Crystal  Symmetry  Functional  Electron band mass [m_0]
CaAgTeCl  R-3m  r2SCAN+D4  0.29